First-principles data

| Compound | Case | Theory | Remark | BE(O 1s) relative to E_vac of the surface prior to adsorption (single-line experimental calibration) [eV] | O 1s binding energy shift relative to the substrate peak [eV] |
|---|---|---|---|---|---|
| low-cristobalite SiO₂ (101) facet terminated by single silanols at 4.9/nm² | O atom (in C5CrO5; bonded to C; accepting an H bond from O; one of 4 alike) of the adsorbed product of the step Cr(CO)6 → Cr(CO)5* + CO, at a coverage of 0.61/nm² | PBEsol ΔSCF on r2SCAN+rVV10 geometries | its lab check passed, but had no case like this; the product may have lower forms | 538.80 | 0.86 |
| hydroxylated wurtzite ZnO(10-10), with 3.0 terminal OH, 3.0 bridging OH and 3.0 H2O per nm² | surface O atom (bonded to Mo of the adsorbate; accepting an H bond from O; 2.0 Å above the adsorbate-free surface's top heavy atom) beside reacted MoF6 (turned into F6MoO (with O from the slab, on Zn)), coverage 0.75 per nm² | PBEsol ΔSCF on r2SCAN+rVV10 geometries | its lab check passed, but had no case like this; other products may be lower; less sure, as electrons probably drifted into a level that the hole pulls down | 536.15 | 1.11 |